First-principles data

bixbyite scandium(III) oxide, Br_O
functional: r2SCAN
d_min(Br–Sc), q = -1: 2.43 Å
displacement of Br from the lattice site in charge state -1: 0.34 Å